Simulation summary

r2SCAN meta-GGA gives HfNb2VO8 [Cmmm] (remark: doubtful: it includes the strain energy of another functional's geometry) a heat of formation of -3.10 eV atom⁻¹.

r2SCAN meta-GGA predicts that Bi2RuAlO6 [P4/mmm] (remark: doubtful: it includes the strain energy of another functional's geometry) has a heat of formation of -1.52 eV atom⁻¹.

PET-MAD-S 1.6 (machine-learned potential) predicts that Mg2B [P4_2/mnm] has a heat of formation of 0.38 eV atom⁻¹.

DFT-LDA predicts that tin carbide (SnC) [P3m1] (remark: doubtful: it includes the strain energy of another functional's geometry) has a heat of formation of 1.27 eV atom⁻¹.

MACE-MPA-0 (machine-learned potential) gives ScGa2BN4 [Pm] a heat of formation of -0.70 eV atom⁻¹.

SevenNet-0 (machine-learned potential) predicts that Sn5Se6Te4 [P3m1] (remark: doubtful: it includes the strain energy of another functional's geometry) has a heat of formation of -0.27 eV atom⁻¹.

WC gives MnBN2 [P-6m2] (remark: doubtful: it includes the strain energy of another functional's geometry) a heat of formation of -0.06 eV atom⁻¹.

DFT (PBE) gives Au4InAs [F-43m] a heat of formation of 0.10 eV atom⁻¹.

r²SCAN+D3(BJ) gives ZrPtS2Se2 [Pm] a heat of formation of -1.02 eV atom⁻¹.

DFT (PBEsol) predicts that Li6CSe [P-6m2] has a heat of formation of -0.25 eV atom⁻¹.

DFT (PBE) predicts that PtNiSn2 [P-3m1] has a heat of formation of -0.43 eV atom⁻¹.

r2SCAN meta-GGA predicts that SrRuO3 [Imma] (remark: doubtful: it includes the strain energy of another functional's geometry) has a heat of formation of -2.08 eV atom⁻¹.

PET-OMat-S+D3(BJ) (machine-learned potential) predicts that WMoS2Se2 [P-6m2] has a heat of formation of -0.78 eV atom⁻¹.

PET-OMAD-S (machine-learned potential) gives Sc5Y2N7 [C2/m] a heat of formation of -1.99 eV atom⁻¹.

DFT-LDA gives Ni2AlSb [Pmn2_1] (remark: doubtful: it includes the strain energy of another functional's geometry) a heat of formation of -0.32 eV atom⁻¹.

DFT (PBEsol) gives TiMo3N4 [P-6m2] (remark: doubtful: it includes the strain energy of another functional's geometry) a heat of formation of -0.88 eV atom⁻¹.

r2SCAN meta-GGA predicts that LaYTi2O6 [P4/mmm] (remark: doubtful: it includes the strain energy of another functional's geometry) has a heat of formation of -3.41 eV atom⁻¹.

As measured, MoN (phase not stated) has a formation enthalpy of -17 kcal/mol. DFT-LDA gives molybdenum mononitride (MoN) [P6_3/mmc] (remark: doubtful: it includes the strain energy of another functional's geometry) a heat of formation of -0.85 eV atom⁻¹.

DFT (PBE) gives YFe3NiC [P6/mmm] a heat of formation of -0.14 eV atom⁻¹.

SevenNet-0 (machine-learned potential) predicts that KLaHf2O6 [P4/mmm] has a heat of formation of -3.33 eV atom⁻¹.

DFT (PBE) predicts that MgCdZn2O4 [Amm2] has a heat of formation of -1.59 eV atom⁻¹.

r2SCAN meta-GGA predicts that In2Ag3Ge2 [C2/m] (remark: doubtful: it includes the strain energy of another functional's geometry) has a heat of formation of 0.19 eV atom⁻¹.

DFT (PBE) gives Hf3ZrS8 [I-42m] a heat of formation of -1.39 eV atom⁻¹.

r2SCAN meta-GGA predicts that WTeO6 [P4/mbm] (remark: doubtful: it includes the strain energy of another functional's geometry) has a heat of formation of -1.58 eV atom⁻¹.